Computed values

| crystal | case | method | eQV_zz/h at the ⁷⁵As nucleus [MHz] | Voronoi spin population of the atom [electrons] |
|---|---|---|---|---|
| zinc-blende gallium arsenide | pair made of Be replacing Ga and As on the Ga site (Be<sub>Ga</sub>–As<sub>Ga</sub>), charge 0, spin 1/2, about Cs symmetry, nucleus: As with 1 Be at 2.29 Å, 2 Ga at 2.47 Å and 1 As at 2.54 Å, 4.31 Å from the atom with the most spin | PBEsol on HSE06 geometries | 137 | 0.148 |